Computed values

diamond-cubic Ge (Fd-3m), N on Ge's site next to Si on Ge's site, at the measured lattice, charge +1, C3v symmetry, local vibrational mode: the 3rd highest of 4, shared by the defect's N and Si, 2-fold degenerate | r2SCAN | kinetic energy distribution (KED) fraction for the N atom in the defect 0.37 | kinetic energy distribution (KED) fraction for the Si atom in the defect 0.28 | maximum kinetic energy distribution (KED) fraction among the 3 germanium atoms 2.48 Å from the defect's silicon 0.05 | kinetic energy fraction of the mode localized on the 2nd largest contributor of the 3 Ge neighbors at 2.48 Å from the defect Si 0.04 | fraction of the mode's kinetic energy on a Ge atom 2.48 Å from the defect's Si atom (3rd largest fraction among 3 such atoms) 0.04 | maximum kinetic energy distribution (KED) fraction among the 3 germanium atoms 2.20 Å from the defect's nitrogen 0.03
otherwise H-covered Si(001)-2×1, reaction PH3(g) → PH2* + H* (dissociative adsorption) at the two atoms of one dimer (bare Si and bare Si), 2.36 nm² cell | HSE06-D3(BJ)//r2SCAN+rVV10 (remark: not checked against measurements) | adsorption energy before reaction (negative if bound) -1.23 eV | E(product) − E(separated reactants) -2.55 eV
saturated AlN(10-10) with one Al–NH2 bond per topmost Al and one N–H bond per topmost N, band of the antisymmetric Si-C stretch of CH3 bonded to Si (mixed with the rock of CH3 bonded to Si; one mode per cell) at the reacting site after the step N-H* + SiMe3(NMe2) → N-SiMe3* + HNMe2, cell area 0.9 nm² | r2SCAN+rVV10 (remark: the product may have lower forms) | average length of the stretching bonds 1.875 Å | Cartesian spring constant between the bonded atoms along the internuclear axis 14.3 eV/Å² | relative contribution of the named vibration to the band 51 %
near-interface Si dangling bond with three Si neighbours in HfO2/SiO2/Si(001), 0.4 Å into the Si from interface 1, the upper (001) face of Si against SiO2, total charge +1, reaction: Si-H + H on an anion → bare Si + H2 | HSE06 (remark: one path at one site in one model; the products have a lower arrangement; this method missed its lab check) | final-state energy relative to the isolated neutral dangling bond, gas-phase H2 and a hole at the Si VBM -0.03 eV
cubic SiC (3C, F-43m) doped with 4.5×10²⁰ cm⁻³ In (0.926% of the Si sites), neutral dopants in a periodic supercell, undoped r2SCAN lattice parameters | r2SCAN (remark: not checked against measurements) | average linear lattice expansion if the cell were free to relax 0.155 % | lattice strain Δa/a_0 normalised by the number of dopant atoms per unit volume 3.47 Å³ | calculated band gap change due to dopant-induced lattice strain alone 0.003 eV
gas-phase reaction Ir(acac)3 → Ir(acac)2 + acac, acac: acetylacetonate | r2SCAN+rVV10//PBE0-D3(BJ) (remark: not checked against measurements) | heat of reaction, ΔH, at 298 K 315.6 kJ mol⁻¹
the gas-phase reaction HfCp2Cl2 + cyclo[NHSiH2NHSiH2] → Hf(cyclo[NSiH2NHSiH2])Cp2Cl + HCl, second reactant: a molecular model of a silazane ring of two Si; surface modeled: silicon nitride | transition-state theory with Eckart tunneling on PW6B95-D3(BJ)//ωB97X-D3(BJ) (remark: not checked against measurements; a structure keeps a stray imaginary mode) | log10(k_∞/cm³ molecule⁻¹ s⁻¹) at 100 °C -20.3 | log10(k_∞/cm³ molecule⁻¹ s⁻¹) at 200 °C -19.0 | log10(k_∞/cm³ molecule⁻¹ s⁻¹) at 300 °C -18.4 | log10(k_∞/cm³ molecule⁻¹ s⁻¹) at 400 °C -18.0
bare (110) face of tungsten, reaction Hf(MeCp)2Me(OMe) → C14H19HfO* + H* (by C-H scission; Hf(MeCp)2Me(OMe) = methoxo(methyl)bis(methylcyclopentadienyl)hafnium) at a full inhibitor layer of butylphosphonic acid (bound by BuPO3H2 → PC4H10O3* + ½ H2; 5.4 per nm²), less one molecule per cell,, lateral cell area 1.48 nm², under 10 Pa of gas | transition-state theory on r2SCAN+rVV10 (remark: not checked against measurements; from a constrained structure, not a true saddle; the reference layer relaxed to a lower form; with estimated vibrations) | log10 of the prefactor of the reaction from the adsorbed state in s⁻¹ at 250 °C 10.7 | base-10 logarithm of the unimolecular rate constant from the adsorbed state in s⁻¹ at 250 °C -29.3
monoclinic HfO2 (P2_1/c, #14), Zr–H complex (Zr_{Hf}–H_{i}), spin magnetic moments of 1 and 0 μB in charge states 0 and -1, respectively, metastable in charge state -1 | DD-r2SCAN (remark: one charge is never the lowest (negative U); a lower electronic state was found; the host also self-traps holes; such values missed their lab check) | free-to-bound emission linewidth at 0 K (hole capture in charge state -1) 0.49 eV
gas-phase dissociation Al(vinyl)⁻ → Al⁻ + C2H3 | ωB97M-V//ωB97X-D3(BJ) (remark: not checked against measurements; more diffuse functions might bind the anion more; the ion is at best metastable) | reaction energy for dissociation at 0 K 3.16 eV
Ta2Si (I4/mcm, #140), 0.2 at.% Si-rich | r2SCAN + transition-state theory with r2SCAN vibrations (remark: this method missed its lab check on diffusion in compounds; a lower path may exist) | local Arrhenius slope −k_B ∂ln D/∂(1/T) at 300 °C for net-transport, non-tracer D of whole formula units within the basal plane 4.86 eV | log10 of the mass-transport (not tracer) diffusion coefficient of whole formula units in cm²/s at 100 °C in the basal plane -70.5 | log10 of the mass-transport (not tracer) diffusion coefficient of whole formula units in cm²/s at 300 °C in the basal plane -47.7 | log10 of the mass-transport (not tracer) diffusion coefficient of whole formula units in cm²/s at 400 °C in the basal plane -41.3 | D_0,⟂c(formula unit), net transport, not tracer 1e-05 cm²/s | ΔV* of the net-transport diffusivity of whole formula units (not tracer), in the basal plane 1.22 atomic volumes
gas-phase dissociative electron attachment e⁻ + Zr(NCO)(OMe)3 → Zr(NCO)(OMe)2 + OCH3⁻ | B2GP-PLYP-D3(BJ)//ωB97X-D3(BJ) (remark: not checked against measurements) | reaction threshold energy from thermochemistry at 0 K 3.50 eV
isolated neutral Pt–Au atom pair, lowest electronic state found, relative to the separated-atom limit | scalar-relativistic LDA (remark: not checked against measurements) | interaction energy at a separation of 0.45 Å 8043.5 eV | interaction energy at a separation of 0.5 Å 5573.9 eV | interaction energy at a separation of 0.6 Å 2877.7 eV | interaction energy at a separation of 0.7 Å 1601.2 eV | interaction energy at a separation of 0.8 Å 928.3 eV | interaction energy at a separation of 0.9 Å 554.9 eV
Si(CH3)2(CHCH2)(ads) → Si(CH3)(CHCH2)(ads) + CH3(ads) on Al-terminated theta-CuAl2(001) | optB88-vdW//rev-vdW-DF2 (remark: not checked against measurements) | reaction energy for separately adsorbed reactants and products -0.04 eV
α-Al2O3 (R-3c), interstitial Fe, charge -1, spin 1/2, about C1 symmetry, nucleus: O with 4 Al at 1.87 to 1.98 Å, 2.53 Å from the atom with the most spin | r2SCAN on HSE06 geometries (remark: this charge is never the stable one; in a test radical the isotropic part was over 25% off the all-electron value) | ¹⁷O Fermi contact term -24.2 MHz | uniaxial hyperfine constant b of the oxygen-17 nucleus (A∥ = a + 2b) -2.88 MHz
thermal ALD of IrAl on Al/Ir-terminated IrAl(110) from Ir(C2H4)2Cp, then Al(CH3)3, then H2, doses: 10 Pa for 2 s then 100 Pa for 10 s then 100 Pa for 10 s, with 5 s purges | a mean-field microkinetic model on r2SCAN+rVV10//rev-vdW-DF2 (worse than guessing on published processes) (remark: this model missed its lab check; the model has no sink for the precursor's carbon, so any that stays limits growth; self-limited growth, off the film's composition) | net Al gain per ALD cycle at a substrate temperature of 200 °C 0.0059 atoms/nm² | net Ir gain per ALD cycle at a substrate temperature of 200 °C 1.4 atoms/nm² | net Al gain per ALD cycle at a substrate temperature of 300 °C 1.3 atoms/nm² | net Ir gain per ALD cycle at a substrate temperature of 300 °C 0.66 atoms/nm² | net Al gain per ALD cycle at a substrate temperature of 400 °C 4.2 atoms/nm² | net Ir gain per ALD cycle at a substrate temperature of 400 °C 2.1 atoms/nm²
Re_W in free-standing monolayer WSi2N4 | r2SCAN+rVV10 (remark: depends on the cell's size; such values missed their lab check) | (+/0) level relative to the valence band maximum 1.64 eV | (+/0) level's depth below the conduction band minimum 0.60 eV | (+1/0) transition level referenced to vacuum -3.58 eV
bixbyite In2O3, Fe at the In position (Fe_{In}), ground-state configuration in each charge state | DD-r2SCAN (remark: not checked against measurements) | relaxation volume of the defect with charge +2, electron chemical potential at the VBM -8.4 Å³ | relaxation volume for q = +2, E_F at the CBM 3.0 Å³
gas-phase dissociation Ge(allyl)Me3 → GeMe3 + allyl | PBE0-D3(BJ)//ωB97X-D3(BJ) (remark: not checked against measurements) | D_0 2.66 eV
hydroxylated α-cristobalite SiO2(101) surface with a single-silanol density of 4.9 OH/nm², etch step (*O)3SiF + HF(g) → (*O)2SiF2 + *OH (HF breaking the Si-O back bond), 1.63 nm² surface cell | ωB97M-V//r2SCAN+rVV10 with a CCSD(T) cluster correction (remark: r2SCAN+rVV10 missed its lab check on barriers) | E_a from the adsorbed state 1.71 eV | saddle-point energy relative to the separated reactants 1.11 eV | reverse activation energy 0.94 eV
C49 TiSi2, r2SCAN-relaxed structure, a < c < b | LAK + Boltzmann transport with a constant relaxation time (remark: the same calculation in r2SCAN missed its lab check on Hall coefficients for a constant mean free path; a component's sign depends on the scattering that is assumed; so anisotropic that a polycrystal's value can lie far from the mean) | ordinary R_H at 295 K (H ∥ a, low-field limit, negative if electron-like) -13.5 ×10⁻¹⁰ m³/C | weak-field ordinary Hall coefficient at 295 K with the magnetic field along the b axis -1.22 ×10⁻¹⁰ m³/C | ordinary Hall resistivity per unit field ρ_H/B at 295 K for weak B along c (negative for electron-like conduction) -4.10 ×10⁻¹⁰ m³/C | orientation-averaged normal Hall coefficient at 295 K (low field, negative for n-type conduction) -6.29 ×10⁻¹⁰ m³/C
bare (0001) face of ruthenium, (cyclopentadienyl)tris(dimethylamido)hafnium adsorbed on a full inhibitor layer of butanethiol (bound by BuSH → C4H9S* + ½ H2; 5.7 per nm²), less one molecule per cell,, lateral cell area 1.57 nm², under 10 Pa of gas | transition-state theory on optB88-vdW//r2SCAN+rVV10 (remark: not checked against measurements; with estimated vibrations) | base-10 logarithm of the equilibrium fractional coverage of the intact adsorbate at 250 °C, without reactions -7.2
m-Hf0.5Zr0.5O2 (111) slab in vacuum (P21/c, 3 cation layers), plane-by-plane Hf/Zr ordering, uncovered surfaces | one-shot HSE06 on r2SCAN+rVV10 orbitals and geometries (remark: this method missed its lab check; the k-mesh can miss a band edge) | bulk-referenced ionization potential (average of the two surfaces) 8.02 eV
the reaction MoF6* → MoF5* + F* on Mo(110) precovered with 5.3 H per nm², 1.12 nm² cell | harmonic transition-state theory on r2SCAN+rVV10//rev-vdW-DF2 (remark: the same calculation in rev-vdW-DF2 missed its lab check on clean surfaces' barriers; any barrier to entering the layer is left out; DFT didn't follow the whole path; the saddle is mainly another motion than the bond's breaking; may be too fast, as any rise to the separated fragments isn't counted; further bonds break past the saddle) | log10 of the reactive sticking coefficient at 300 °C, neglecting site blocking by the layer 0.0
isolated neutral Sc–Ta atom pair, lowest electronic state found, relative to the separated-atom limit | scalar-relativistic r2SCAN (remark: not checked against measurements; lacks spin-orbit coupling, which matters here) | interaction energy at a separation of 1 Å 133.0 eV | interaction energy at a separation of 1.1 Å 83.09 eV | interaction energy at a separation of 1.2 Å 52.14 eV | interaction energy at a separation of 1.3 Å 31.85 eV | interaction energy at a separation of 1.4 Å 18.65 eV | interaction energy at a separation of 1.5 Å 10.24 eV
Ir(CH2CHCH2)2(CH2CHCH) adsorbed on the Ir(211) surface | r2SCAN+rVV10//rev-vdW-DF2 (remark: the same calculation in rev-vdW-DF2 missed its lab check; some starts fell apart, so it may be short-lived) | E_f [reference phases: Ir(s), CH4(g), H2(g)] 5.61 eV
rutile TiO2 with 1 Hf for Ti in 8 formula units, (001) film at +2% biaxial strain, space group C2 | DD-PBE0 on r2SCAN+rVV10 geometries (remark: not checked against measurements) | calculated bandgap 3.4 eV
c-BAs, H at the As position (H_{As}), neutral charge state, relaxed off-site H, defect density 1e20 cm^-3 | PBEsol (partly with r2SCAN force constants) + T-matrix and Boltzmann transport (remark: the same calculation in r2SCAN missed its lab check; from a small supercell, whose images affect the defect strongly) | κ_ph at T = 200 K 133 W/(m·K) | κ_ph at T = 400 K 81.9 W/(m·K) | κ_ph at T = 600 K 65.2 W/(m·K)
In-Ga-O in the amorphous phase (In:Ga at. ratio 1:1), Ga atom (bonded to 4 O at 1.83 to 1.91 Å), defect-free, melt-quenched sample 1 | r2SCAN with semicore states (remark: such values missed their lab check; a learned potential made the glass) | ⁷¹Ga C_Q 38.1 MHz
oxygen vacancy (V_O) in amorphous indium gallium oxide with In:Ga = 3:1, sample #7 (180 atoms), Fermi level at the CBM, relative to ½O2 | HSE06 (relaxed in HSE06) (remark: a learned potential made the glass; not checked against measurements) | E_f at the most stable site (q = +2) 1.26 eV | E_f at the most stable site (q = 0) 2.41 eV
oxygen-vacancy–hydrogen complex near the interface of an amorphous HfO2 film on amorphous InGaZnO4, z = 0.0 Å into amorphous HfO2, with z = 0 at interface 1 | TASK (remark: one site in one model; shallow levels aren't counted; the passivant doesn't stay bonded at the defect; includes a wider rearrangement of the stack; its depth differs with its charge) | q(E_F = E_VBM), a-InGaZnO4 3 e | q at E_F = E_CBM of amorphous InGaZnO4 1 e
gaseous ReOF⁻, anion of: fluorooxorhenium | ωB97M-V//ωB97X-D3(BJ) | spin degeneracy of the electronic ground state 2